Simulation summary

At the PBEsol level, BeZn4S4Te in R3m (-2.4% uniaxial strain along [11-20]) (remark: doubtful: the gap is so narrow that the bands may be crossed or inverted) shows a theoretical energy band gap of 0.0 eV.
At the PBEsol level, CdNaKS2 in #119 shows a lowest zone-center optical phonon frequency (negative if imaginary) of 32.43 cm-1, an average high-frequency dielectric constant of 4.753 and a n∞ (orientational average) of 2.180.
According to LDA, ordered Mg0.5Cd0.5SiAs2 in #82 has an average volume per atom of 23 Å^3/atom.
According to HSE06, Be2PN3 in #36 has a theoretical direct band gap of 6.489 eV.
According to r2SCAN, Al4BNAs4 in #160 has a theoretical density of 3.919 g/cm^3, an average nearest-neighbor distance of 2.180 Å, a cell parameter a of 3.710 Å, a c of 46.10 Å and a mean first-shell distance at the As site of 2.328 Å.
According to SevenNet-l3i5 (machine-learned potential), ScAgCd2 in Fm-3m (remark: without LO-TO splitting) has a highest Γ-point phonon frequency of 159 cm-1.
At the LDA (VWN) level, ZnZrSc4 in #123 shows a N(E) within ~0.4 eV of EF of 1.369 states/eV per atom.
At the PBEsol+SOC level, A15 iron in #223 (+1.2% (001) biaxial strain) shows a N(E) within ~0.2 eV of EF of 1.156 states/eV per atom and a maximum absolute local orbital moment of 0.051 μB.
According to PBEsol, PdCoRuW in #47 has a lowest zone-center optical phonon frequency (negative if imaginary) of 63.91 cm-1.
At the SevenNet-l3i5 (machine-learned potential) level, 15R-SiC in R3m (-1.6% uniaxial strain along [11-20]) shows an energy difference ΔE with respect to the unstrained lattice of 2.782 meV atom⁻¹ and a uniaxial stress (+ tensile, − compressive) of -5.286 GPa.
According to HSE06, NiO2F2 in #2 has a theoretical energy band gap of 2.2 eV.
According to PET-MAD-S 1.6 (machine-learned potential), Zn3Ca2Se4Te in #160 has an average volume per atom of 28 Å^3/atom.